{"formula": "Cs2SeCl4Br2", "sg": "I4/mmm", "xc": "r²SCAN", "remark": "without LO-TO splitting", "top optical phonon [cm⁻¹]": 260}
{"formula": "Ta2CuPdAl2", "sg": "C2/m", "xc": "HSE03", "remark": "without LO-TO splitting", "top optical phonon [cm⁻¹]": 484}
{"formula": "MgCd2S3", "sg": "Immm", "case": "+3% shear strain between [010] and [001]", "xc": "PBEsol", "remark": "without LO-TO splitting", "top optical phonon [cm⁻¹]": 257}
{"formula": "Cd2MnS3", "sg": "P6_3mc", "xc": "HSE06", "remark": "not the ground state; without LO-TO splitting", "top optical phonon [cm⁻¹]": 324}
{"formula": "Ba3MgAg2", "sg": "P4/mmm", "xc": "PET-MAD-S 1.6 (machine-learned potential)", "remark": "without LO-TO splitting", "top optical phonon [cm⁻¹]": 154}
{"formula": "Heusler TiRu2Ga", "sg": "Fm-3m", "xc": "PBEsol", "remark": "without LO-TO splitting", "top optical phonon [cm⁻¹]": 224}
{"formula": "Cd2OTe", "sg": "I-42d", "case": "+1.5% biaxial strain in the (001) plane", "xc": "PET-OMat-S (machine-learned potential)", "remark": "without LO-TO splitting", "top optical phonon [cm⁻¹]": 371}
{"formula": "Ag2InGaF6", "sg": "C2/m", "case": "on the lattice of Ag2AuGaF6", "xc": "HSE06", "remark": "without LO-TO splitting", "top optical phonon [cm⁻¹]": 534}
{"formula": "Ba2Cu3AgO4", "sg": "C2/m", "case": "at 1.5 GPa", "xc": "HSE06", "remark": "without LO-TO splitting", "top optical phonon [cm⁻¹]": 622}
{"formula": "TiNb2Pt", "sg": "Ama2", "xc": "PET-OMAD-S (machine-learned potential)", "remark": "without LO-TO splitting", "top optical phonon [cm⁻¹]": 295}
{"formula": "HfMo3C2N2", "sg": "P-3m1", "xc": "MACE-MPA-0 (machine-learned potential)", "remark": "without LO-TO splitting", "top optical phonon [cm⁻¹]": 541}
{"formula": "BiTaO4", "sg": "I41/a", "xc": "r²SCAN", "remark": "without LO-TO splitting", "top optical phonon [cm⁻¹]": 808}